{"formula": "surface reaction H2O2(ads) → 2 OH(ads) on Ir(111) with PF3 preadsorbed at a coverage of 2.9 nm⁻²", "case": "1.03 nm² cell", "xc": "harmonic transition-state theory on RPBE//rev-vdW-DF2", "log10 of the forward rate coefficient in s⁻¹ at 200 °C": 12.2, "log10 of the forward rate coefficient in s⁻¹ at 300 °C": 12.4, "log10 of the forward rate coefficient in s⁻¹ at 400 °C": 12.5, "log10(k_rev/s⁻¹) at 300 °C, per site at unit coverages": -2.7}
{"formula": "reaction Rh(C2H4)2(acac)* → Rh(CH3C(O)CHC(CH2)O)(C2H4)2* + H* on Rh(211) precovered with 5.6 CH3 per nm²", "case": "1.78 nm² cell, acac: acetylacetonate", "xc": "harmonic transition-state theory on RPBE//rev-vdW-DF2", "remark": "may be too fast, as any rise to the separated fragments isn't counted; the reactant is unbound in this method, so this means little", "log10 of the forward rate coefficient in s⁻¹ at 200 °C": 2.9, "log10 of the forward rate coefficient in s⁻¹ at 300 °C": 4.6, "log10 of the forward rate coefficient in s⁻¹ at 400 °C": 5.7}
{"formula": "surface reaction Ru(C6H6)* + O* → Ru* + cyclo[CH(O)CHCHCHCHCH]* at the Ru(10-11) facet", "xc": "harmonic transition-state theory on r2SCAN+rVV10//rev-vdW-DF2", "remark": "the same calculation in rev-vdW-DF2 missed its lab check on barriers; an adsorbate's ring lies on the surface, and has nearly left its metal; the saddle is only one stage's, and another may be higher; DFT didn't follow the whole path", "log10 of the forward rate constant in site⁻¹ s⁻¹ at 200 °C and unit coverages": -13.1, "log10 of the forward rate constant in site⁻¹ s⁻¹ at 300 °C and unit coverages": -8.4, "log10 of the forward rate constant in site⁻¹ s⁻¹ at 400 °C and unit coverages": -5.2}